Simulation summary

| Compound | Symmetry | Method | Density [g/cm³] | Mean distance to the nearest neighbour [Å] | Lattice constant a [Å] | Lattice constant b [Å] | Lattice constant c [Å] | Β of the conventional cell [°] |
|---|---|---|---|---|---|---|---|---|
| monoclinic TiPt2S2Se4 | Cm, No. 8 | r2SCAN+D3(BJ) | 7.247 | 2.433 | 18.20 | 3.601 | 5.719 | 90.16 |